Simulation summary

crystal	symmetry	functional	result
ZrCoCu	Cmcm	r2SCAN	interband contribution to ε_2 at 3 eV 13; interband contribution to ε_2 at 5 eV 11
monoclinic Tl2Cu2SeS3	C2	r2SCAN	interband contribution to ε_2 at 0.5 eV 8.1; interband contribution to ε_2 at 0.75 eV 9.1; interband contribution to ε_2 at 1 eV 15; interband contribution to ε_2 at 1.25 eV 16; interband contribution to ε_2 at 1.5 eV 12; interband contribution to ε_2 at 2 eV 8.3
Sc3ZrC2Se2	P3m1	r2SCAN	interband contribution to ε_2 at 3 eV 9.7; interband contribution to ε_2 at 5 eV 9.9
tetragonal Nb5Cr4Ru	P4/mmm	r2SCAN	interband contribution to ε_2 at 3 eV 26; interband contribution to ε_2 at 5 eV 18
ScAu5	C2/m	r2SCAN	interband contribution to ε_2 at 3 eV 17; interband contribution to ε_2 at 5 eV 7.1
hexagonal NbRuGa	P-62m	r2SCAN	interband contribution to ε_2 at 0.5 eV 24; interband contribution to ε_2 at 0.75 eV 19; interband contribution to ε_2 at 1 eV 17; interband contribution to ε_2 at 1.25 eV 22; interband contribution to ε_2 at 1.5 eV 32; interband contribution to ε_2 at 2 eV 39
cubic HfZrNb4	F-43m	r2SCAN	interband contribution to ε_2 at 0.5 eV 87; interband contribution to ε_2 at 0.75 eV 44; interband contribution to ε_2 at 1 eV 36; interband contribution to ε_2 at 1.25 eV 32; interband contribution to ε_2 at 1.5 eV 28; interband contribution to ε_2 at 2 eV 35
tetragonal W2Mo3	I4/mmm	r2SCAN	interband contribution to ε_2 at 0.5 eV 19; interband contribution to ε_2 at 0.75 eV 23; interband contribution to ε_2 at 1 eV 20; interband contribution to ε_2 at 1.25 eV 18; interband contribution to ε_2 at 1.5 eV 20; interband contribution to ε_2 at 2 eV 28
cubic TiRuPtZn	F-43m	r2SCAN	interband contribution to ε_2 at 0.5 eV 43; interband contribution to ε_2 at 0.75 eV 40; interband contribution to ε_2 at 1 eV 38; interband contribution to ε_2 at 1.25 eV 36; interband contribution to ε_2 at 1.5 eV 34; interband contribution to ε_2 at 2 eV 22
orthorhombic SrLaIn4	Imm2	r2SCAN	interband contribution to ε_2 at 3 eV 15; interband contribution to ε_2 at 5 eV 5.1
orthorhombic Sc4RhGa3	Pmm2	r2SCAN	interband contribution to ε_2 at 3 eV 12; interband contribution to ε_2 at 5 eV 9.0
hexagonal PrCuSi	P63/mmc	r2SCAN	interband contribution to ε_2 at 0.5 eV 32; interband contribution to ε_2 at 0.75 eV 29; interband contribution to ε_2 at 1 eV 43; interband contribution to ε_2 at 1.25 eV 30; interband contribution to ε_2 at 1.5 eV 18; interband contribution to ε_2 at 2 eV 8.8